DFT results

(010)-oriented orthorhombic GaPdMg surface (No. 62), 4.2 Å film
functional: r2SCAN+SOC
remark: doubtful: it includes the strain energy of another functional's geometry
surface energy: 1.2 J/m²

(110)-oriented tetragonal WNbTa$_{4}$ surface (No. 123), 4.6 Å film
functional: r2SCAN+SOC
surface energy: 2.7 J/m²

rhombohedral germanium monophosphide (No. 166), 2D sheet, 4 layers
functional: DFT (LDA)
work function: 4.8 eV

(001)-oriented tetragonal Cu$_{2}$Au surface (No. 141), 11.5 Å film
functional: HISS
remark: doubtful: it includes the strain energy of another functional's geometry
surface energy: 1.1 J/m²

hexagonal Ti$_{4}$C$_{2}$PSe (No. 187), Va$_{\mathrm{Ti}}^{0}$ center (site 1 of 2), 32-atom cell
functional: DFT-PBEsol
density of states within about 0.4 eV of the Fermi level: 0.445 states/eV per atom

SrMgAu (Pnma), (010) surface, 8.9 Å film
functional: DFT-PBEsol
work function: 3.1 eV

(100)-oriented orthorhombic bismuth iron oxide surface, 11.1 Å film
functional: DFT-PBEsol
remark: not the ground state
net moment: 0.7 μB per atom

rhombohedral HfNa$_{2}$I$_{6}$ (No. 148)
functional: PET-OMat-S+D3(BJ) (machine-learned potential)
energy of formation: -1.4 eV per atom

MgPd2Ga (Fm-3m), (110) surface, 4.4 Å film
functional: DFT (LDA)
density of states within about 0.2 eV of the Fermi level: 0.488 states/eV per atom

tetragonal Cu$_{4}$Ca$_{2}$Si$_{3}$P (No. 99)
functional: HISS
density of states within about 0.4 eV of the Fermi level: 0.188 states/eV per atom

monoclinic SnSc$_{3}$O (No. 12), Ti$_{\mathrm{Sn}}$ center, 1 in 6
functional: PBEsol+DMFT
largest lasting moment of a d shell in the paramagnet: 0.441 μB
largest instantaneous moment of a d shell: 1.705 μB

orthorhombic yttrium monosilicide (No. 63)
functional: hybrid DFT (HSE06)
bulk modulus: 91 GPa

tetragonal CuEuOSe (No. 129)
functional: DFT (r2SCAN)
density of states within about 0.2 eV of the Fermi level: 0.806 states/eV per atom
spin polarisation near the Fermi level: 70.06 %
largest spin moment on one atom: 6.230 μB

Ru5Rh (P-6m2), (11-20) surface, 5.4 Å film
functional: SOGGA
density of states within about 0.2 eV of the Fermi level: 1.468 states/eV per atom

tetragonal ZnNaK$_{2}$F$_{6}$ (No. 87)
functional: hybrid DFT (HSE06)
density of states within about 0.4 eV of the Fermi level: 0.474 states/eV per atom

triclinic ordered NaInAs$_{0.5}$P$_{0.5}$ (No. 2)
functional: DFT-PBEsol
energy of formation: -0.3 eV per atom

(110)-oriented tetragonal ordered Mg$_{0.5}$Zn$_{0.5}$Hf$_{0.5}$Zr$_{0.5}$ surface (No. 99), 8.7 Å film
functional: DFT (r2SCAN)
work function: 3.7 eV

NbWMo2 (F-43m), (110) surface, 9.0 Å film
functional: r2SCAN+SOC
work function: 4.6 eV

(010)-oriented monoclinic ordered GeSe$_{0.5}$Te$_{0.5}$ surface (No. 8), 6.1 Å film
functional: DFT-PBEsol
surface energy: 0.5 J/m²

rhombohedral ScMg$_{2}$SbO$_{6}$ (No. 146), Va$_{\mathrm{Sb}}^{0}$ center, 40-atom cell, from the pure elements
functional: hybrid DFT (HSE06)
remark: doubtful: it includes the strain energy of another functional's geometry
defect formation energy: 13.2 eV

monoclinic Pt$_{4}$HfS$_{4}$Se$_{6}$ (No. 12), 2D sheet, 1 layer
functional: r2SCAN+D3(BJ)
electron affinity: 4.6 eV

monoclinic AuLaS$_{2}$ (No. 12)
functional: r2SCAN+D3(BJ)
volume: 28 Å³ per atom

(001)-oriented monoclinic Rh$_{4}$Cr$_{3}$ surface (No. 12), 11.6 Å film
functional: DFT (r2SCAN)
work function: 4.1 eV

(11$\bar{2}$0)-oriented hexagonal GaNiV surface (No. 194), 4.1 Å film
functional: MACE-MPA-0 (machine-learned potential)
surface energy: 1.6 J/m²